Th2SbN2 (I4/mmm), neutral point defect Th_i, 25-atom supercell at -2% equibiaxial strain parallel to (001), pure elements as reservoirs by SevenNet-0 (machine-learned potential) => E_form 2.23 eV
ordered WS1.75Se0.25 (P3m1), neutral point defect V_S (site 1 of 7), 48-atom simulation cell, with respect to the elemental phases by PBE+D3(BJ) => E_form 3.57 eV
WMoS3Se (P3m1), neutral point defect V_S (site 2 of 3), 24-atom simulation cell, with respect to the elemental phases by r2SCAN+rVV10 (remark: doubtful: it includes the strain energy of another functional's geometry) => E_form 3.30 eV
Ta2NbAl9 (C2/m), neutral point defect N_i, 36-atom simulation cell, with respect to the elemental phases by DFT (PBE) (remark: doubtful: it includes the strain energy of another functional's geometry) => E_form 0.66 eV